First-principles data

The nearest metal to an H on metal at interstitial H (charge -1) in a-GaZnO (Ga:Zn = 2:1) was studied in LAK ΔSCF on r2SCAN geometries (remark: not checked against measurements; a learned potential made the glass; without the cell's charged background, about 0.2 eV higher per unit of positive charge; some sites include a lasting rearrangement of the glass; most sites probably have a lower form), where its lower end of the range of Zn 2p binding-energy shifts ΔE_b at 8 Zn sites (zero at the Zn mean of the film without defects) equals -0.33 eV and its Zn 2p binding energy minus its mean over Zn atoms in the defect-free film, highest of 8 sites where the atom in question is Zn equals 0.74 eV.

A Zn atom (neighbours O at 1.96, 1.96 and 1.98 Å; H at 1.62 Å; nearest metal Zn at 2.69 Å; 1.62 Å from the defect) at an O vacancy holding one H (charge +1; as H on metal; the missing O was bonded to 3 In and 1 Zn; nearest metals Zn at 1.9 Å, In at 2.1 Å, In at 2.2 Å, In at 2.8 Å and Zn at 3.0 Å) in amorphous In-Ga-Zn oxide (In:Ga:Zn = 5:1:3) was studied in r2SCAN ΔSCF (remark: not checked against measurements; a learned potential made the glass; without the cell's charged background, about 0.2 eV higher per unit of positive charge), where its ΔBE(Zn 2p) relative to the Zn mean in the defect-free film equals 0.41 eV.

Within LAK ΔSCF on r2SCAN geometries, a Zn atom (with a share of the trapped electrons; neighbours O at 1.86 and 2.01 Å; H at 2.00 Å; nearest metal In at 2.57 Å; 2.0 Å from the defect) at an O vacancy holding one H (charge -1; as H on metal; the missing O was bonded to 1 In and 3 Zn; nearest metals Zn at 1.7 Å, Zn at 1.9 Å, Zn at 2.0 Å, In at 2.4 Å and Zn at 3.6 Å) in amorphous oxide with a metal composition of In:Ga:Zn = 1:1:4 (remark: not checked against measurements; a learned potential made the glass; it may ionize in a larger cell; metals trap two of the electrons, and in HSE06 such forms are almost never as stable as charge +1; includes a lasting rearrangement of the glass; without the cell's charged background, about 0.2 eV higher per unit of positive charge) is found to have a ΔBE(Zn 2p) relative to the Zn mean in the defect-free film of 0.09 eV.

A Zn atom (with a share of the trapped electrons; neighbours O at 1.94, 2.04 and 2.19 Å; nearest metal Ga at 2.47 Å; 3.65 Å from the defect) at interstitial H (charge -1; as a hydroxyl; nearest metals Zn at 2.5 Å, Ga at 2.5 Å, Zn at 2.6 Å, Zn at 2.7 Å and Zn at 3.0 Å) in amorphous Ga-Zn oxide (Ga:Zn = 1:2) was studied in r2SCAN ΔSCF (remark: not checked against measurements; a learned potential made the glass; metals trap two of the electrons, and in HSE06 such forms are almost never as stable as charge +1; includes a lasting rearrangement of the glass; without the cell's charged background, about 0.2 eV higher per unit of positive charge), where its ΔBE(Zn 2p) relative to the Zn mean in the defect-free film equals -0.18 eV.

Within HSE06 ΔSCF on r2SCAN geometries, a Zn atom (with a share of the trapped electrons; neighbours O at 1.94 and 2.06 Å; nearest metal Zn at 2.43 Å; 2.04 Å from the defect) at interstitial H (charge -1; as a hydroxyl; nearest metals Zn at 2.0 Å, Zn at 2.3 Å, Zn at 2.5 Å, Zn at 2.5 Å and Zn at 2.8 Å) in a-InZnO (In:Zn = 1:5) (remark: not checked against measurements; a learned potential made the glass; it may ionize in a larger cell; metals trap two of the electrons, and in HSE06 such forms are almost never as stable as charge +1; without the cell's charged background, about 0.2 eV higher per unit of positive charge) is found to have a ΔBE(Zn 2p) relative to the Zn mean in the defect-free film of 0.40 eV.

A Zn atom (with a share of the trapped electrons; neighbours O at 1.98, 2.01 and 2.08 Å; nearest metal In at 2.68 Å; 1.86 Å from the defect) at an O vacancy holding one H (charge -1; as H on metal; the missing O was bonded to 1 In and 3 Zn; nearest metals Zn at 1.9 Å, Zn at 2.0 Å, Zn at 2.1 Å, In at 2.2 Å and Zn at 3.1 Å) in a-InZnO (In:Zn = 1:3) was studied in LAK ΔSCF on r2SCAN geometries (remark: not checked against measurements; a learned potential made the glass; it may ionize in a larger cell; metals trap two of the electrons, and in HSE06 such forms are almost never as stable as charge +1; without the cell's charged background, about 0.2 eV higher per unit of positive charge), where its ΔBE(Zn 2p) relative to the Zn mean in the defect-free film equals -0.27 eV.

A Zn atom (neighbours O at 1.91, 1.96 and 2.11 Å; H at 1.56 Å; nearest metal Ga at 2.88 Å; 1.56 Å from the defect) at an O vacancy holding one H (charge -1; as H on metal; the missing O was bonded to 1 In, 1 Ga and 1 Zn; nearest metals Ga at 1.6 Å, In at 1.9 Å, Zn at 1.9 Å, Ga at 3.2 Å and In at 3.5 Å) in amorphous InGaZnO4 cooled from the melt at 3 K/ps was studied in r2SCAN ΔSCF (remark: not checked against measurements; a learned potential made the glass; metals trap two of the electrons, and in HSE06 such forms are almost never as stable as charge +1; includes a lasting rearrangement of the glass; without the cell's charged background, about 0.2 eV higher per unit of positive charge), where its ΔBE(Zn 2p) relative to the Zn mean in the defect-free film equals -0.05 eV.

Within r2SCAN ΔSCF, a Zn atom (neighbours O at 1.93, 1.96, 2.05 and 2.08 Å; nearest metal Zn at 2.94 Å) in amorphous oxide with a metal composition of In:Ga:Zn = 2:1:3 (defect-free, melt-quenched sample 7) (remark: not checked against measurements; a learned potential made the glass) is found to have a ΔBE(Zn 2p) relative to the Zn mean in the defect-free film of 0.03 eV.

A Zn atom (with a share of the trapped electrons; neighbours O at 1.94 and 2.05 Å; H at 1.69 Å; nearest metal Ga at 2.46 Å; 1.45 Å from the defect) at an O vacancy with one H 2.2 Å away (charge -1; as H on metal; the missing O was bonded to 1 In, 1 Ga and 2 Zn; the metals nearest to the vacant site are Zn at 1.4 Å, Ga at 1.5 Å, Zn at 2.0 Å, In at 2.4 Å and Zn at 3.4 Å) in amorphous oxide with a metal composition of In:Ga:Zn = 4:2:3 was studied in LAK ΔSCF on r2SCAN geometries (remark: not checked against measurements; a learned potential made the glass; it may ionize in a larger cell; metals trap two of the electrons, and in HSE06 such forms are almost never as stable as charge +1; without the cell's charged background, about 0.2 eV higher per unit of positive charge), where its ΔBE(Zn 2p) relative to the Zn mean in the defect-free film equals 0.07 eV.

A Zn atom (with a share of the trapped electrons; neighbours O at 1.94, 1.97 and 2.12 Å; nearest metal In at 2.64 Å; 4.17 Å from the defect) at interstitial H (charge -1; as a hydroxyl; nearest metals Zn at 2.2 Å, Zn at 2.4 Å, Zn at 2.5 Å, In at 2.7 Å and In at 2.7 Å) in a-InZnO (In:Zn = 1:2) was studied in r2SCAN ΔSCF (remark: not checked against measurements; a learned potential made the glass; metals trap two of the electrons, and in HSE06 such forms are almost never as stable as charge +1; includes a lasting rearrangement of the glass; without the cell's charged background, about 0.2 eV higher per unit of positive charge), where its ΔBE(Zn 2p) relative to the Zn mean in the defect-free film equals 0.30 eV.

The metal atom (of those within 4 Å) whose 1s level changes most at an O vacancy (charge +2) in amorphous oxide with a metal composition of In:Ga:Zn = 3:2:1 was studied in r2SCAN ΔSCF (remark: not checked against measurements; a learned potential made the glass; without the cell's charged background, about 0.2 eV higher per unit of positive charge; most sites include a lasting rearrangement of the glass), where its mean Zn 2p core-level binding-energy shift over 9 Zn sites (relative to the Zn mean in the defect-free film) equals 0.54 eV, its lower end of the range of Zn 2p binding-energy shifts ΔE_b at 9 Zn sites (zero at the Zn mean of the film without defects) equals -0.03 eV, its Zn 2p binding energy minus its mean over Zn atoms in the defect-free film, highest of 9 sites where the atom in question is Zn equals 1.34 eV, its average Zn 2p chemical shift for zinc bonded to 3 O (4 sites, relative to the mean zinc binding energy in the defect-free film) equals 0.77 eV and its average Zn 2p chemical shift for zinc bonded to 4 O (4 sites, relative to the mean zinc binding energy in the defect-free film) equals 0.41 eV.

A vacancy of Se next to a vacancy of Zn in zinc-blende ZnSe (space group F-43m) (charge 0, atom: Zn with 4 Se at 2.40 to 2.49 Å, 3.9 Å from the defect) was studied in r2SCAN ΔSCF (remark: such values missed their lab check, which had only other elements), where its Zn 2p XPS chemical shift relative to the defect-free host equals -0.33 eV, its initial-state contribution to the Zn 2p core-level shift relative to the perfect crystal equals -0.34 eV and its screening contribution to the Zn 2p binding-energy shift with respect to the pristine crystal equals 0.01 eV.

Within LAK ΔSCF on r2SCAN geometries, a Zn atom (neighbours O at 1.84, 1.85 and 1.99 Å; nearest metal Ga at 2.96 Å; 2.58 Å from the defect) at an O vacancy (charge +2; the missing O was bonded to 2 Ga and 1 Zn; nearest metals Zn at 2.6 Å, Ga at 2.9 Å, Ga at 3.0 Å, Zn at 3.1 Å and Zn at 3.2 Å) in amorphous oxide with a metal composition of In:Ga:Zn = 1:1:2 (remark: not checked against measurements; a learned potential made the glass; includes a lasting rearrangement of the glass; without the cell's charged background, about 0.2 eV higher per unit of positive charge) is found to have a ΔBE(Zn 2p) relative to the Zn mean in the defect-free film of 0.62 eV.

Within LAK ΔSCF on r2SCAN geometries, a Zn atom (with a share of the trapped electrons; neighbours O at 1.92, 2.03 and 2.11 Å; nearest metal In at 2.56 Å; 1.76 Å from the defect) at an O vacancy with one H 3.7 Å away (charge -1; as H on metal; the missing O was bonded to 2 In and 2 Zn; the metals nearest to the vacant site are Zn at 1.8 Å, In at 2.0 Å, Zn at 2.3 Å, In at 2.7 Å and In at 3.4 Å) in amorphous oxide with a metal composition of In:Ga:Zn = 5:1:6 (remark: not checked against measurements; a learned potential made the glass; it may ionize in a larger cell; metals trap two of the electrons, and in HSE06 such forms are almost never as stable as charge +1; without the cell's charged background, about 0.2 eV higher per unit of positive charge) is found to have a ΔBE(Zn 2p) relative to the Zn mean in the defect-free film of -0.25 eV.

A Zn atom (neighbours O at 1.95, 2.11 and 2.23 Å; H at 1.73 Å; nearest metal Zn at 2.67 Å; 1.66 Å from the defect) at an O vacancy with one H 2.3 Å away (charge -1; as H on metal; the missing O was bonded to 1 Ga and 3 Zn; the metals nearest to the vacant site are Ga at 1.5 Å, Zn at 1.7 Å, Zn at 1.7 Å, Zn at 2.6 Å and In at 3.4 Å) in amorphous oxide with a metal composition of In:Ga:Zn = 1:3:6 was studied in r2SCAN ΔSCF (remark: not checked against measurements; a learned potential made the glass; metals trap two of the electrons, and in HSE06 such forms are almost never as stable as charge +1; without the cell's charged background, about 0.2 eV higher per unit of positive charge), where its ΔBE(Zn 2p) relative to the Zn mean in the defect-free film equals 0.21 eV.